Within HSE06, bismuth-site silver (Ag<sub>Bi</sub>) in BiSbTe<sub>3</sub> (P2/m) (alloy with an ordered atomic arrangement) is found to have a minimum Ag–Te interatomic distance in charge state -2 of 2.76 Å and an Ag dopant offset from the lattice site at q = -2 of 0.89 Å.
Molybdenum-site silver (Ag<sub>Mo</sub>) in 2H-MoTe<sub>2</sub> was studied in r2SCAN+rVV10 (remark: this charge state isn't settled), where its minimum Ag–Te interatomic distance in charge state +2 equals 2.76 Å and its Ag dopant offset from the lattice site at q = +2 equals 0.02 Å.